First-principles data

Formula & Space group & Functional & Result \\
\hline
Sr₆PbO₈ & Fm-3m, #225 & r2SCAN meta-GGA & calculated bandgap energy 2.1 eV \\
CaTi2O4 & Pmmn & r²SCAN+U & calculated bandgap energy 1.2 eV \\
C20H13BrO5 & P-1 & r²SCAN+rVV10 & energy above hull (E_hull) 295 meV/atom; E_coh per atom 5.30 eV/atom; crystal density 1.80 g/cm3 \\
Hf3IrPd2Al3 & P-62m & r2SCAN meta-GGA & mean Bader effective charge Q_B of Hf 1.68 e; mean Bader effective charge Q_B of Ir -4.05 e; mean Bader effective charge Q_B of Pd -2.74 e; mean Bader effective charge Q_B of Al 1.49 e \\
Sr₂TaVO₆ & I4/m, #87 & r²SCAN+U & magnitude of the Ta quadrupole coupling constant 320 MHz; Ta NQR frequency ν_NQR (highest line) 68.6 MHz; principal EFG component V_zz at the V site -7.91 ×10²¹ V/m²; (V_xx − V_yy)/V_zz at the V site 0.00; magnitude of the V quadrupole coupling constant 9.94 MHz; V NQR frequency ν_NQR (highest line) 2.13 MHz \\
La2Fe2In & Immm & r2SCAN meta-GGA & nearest-neighbour Fe–Fe distance 2.50 Å; shortest Fe–In bond length 2.77 Å; shortest La–Fe bond length 3.18 Å \\
La3Rh2Si4 & C2/m & r2SCAN meta-GGA & small-sphere absorption in water over the 400–700 nm range 17 μm²/μm³; small-sphere absorption in water over the 700–1350 nm range 6.1 μm²/μm³ \\
CsRbTiSe₂S & C2/m, #12 & r²SCAN+rVV10 & m_e* along b 1.4 mₑ; electron effective mass at 6° from c* 30 mₑ \\
Ba₂Ir₄Sn₃Sb & P-4m2, #115 & r2SCAN meta-GGA & plasma energy ħω_p 3.14 eV; r.m.s. Fermi speed 4.10 ×10⁵ m/s; product of resistivity and mean free path 22.2 ×10⁻¹⁶ Ω m²; min. plasma freq. 1.39 eV; ħω_p (max) 3.71 eV; best-axis ρλ 16.0 ×10⁻¹⁶ Ω m² \\
MgPd6As2 & C2/m & r2SCAN meta-GGA & plasma energy ħω_p 4.18 eV; r.m.s. Fermi speed 5.55 ×10⁵ m/s; product of resistivity and mean free path 16.3 ×10⁻¹⁶ Ω m²; min. plasma freq. 3.14 eV; ħω_p (max) 4.86 eV; best-axis ρλ 12.1 ×10⁻¹⁶ Ω m² \\
Ag₆SeSCl₂ & P1, #1 & r2SCAN meta-GGA & chlorine 3p occupation number per atom 5.6; occupied Cl 3p band center relative to the valence band maximum -3.27 eV \\
Zr2TaAg & Pmmm & r2SCAN meta-GGA & zirconium 4d occupation number per atom 3.1; occupied Zr 4d band centre relative to E_F -1.69 eV; tantalum 5d occupation number per atom 4.0; occupied Ta 5d band centre relative to E_F -1.60 eV; silver 4d occupation number per atom 9.7; occupied Ag 4d band centre relative to E_F -5.39 eV \\